Computed values

cubic barium neodymium niobate (Fm-3m, cubic) by DFT-r2SCAN => energy separation ΔE to the next valence band 0.00 eV
rhombohedral Ti8C3O3N (R-3m, rhombohedral) by DFT-r2SCAN => average QTAIM charge of Ti 1.57 e, average QTAIM charge of C -2.10 e, average QTAIM charge of O -1.48 e, average QTAIM charge of N -1.81 e